Computed values

When N on C's site with added H near the interface of nitrided SiO2 on the polar faces of 4H-SiC (1.4 Å inside 4H-SiC at interface 1 with nitrided SiO2 (Si face, (0001))) is calculated with TASK (remark: one site in one model; a metastable level in HSE06; its depth differs with its charge; the same calculation in HSE06 missed its lab check), the defect level (+2/+1) above EV of 4H-SiC is 2.66 eV and the defect level (+1/0) above EV of 4H-SiC is 0.92 eV.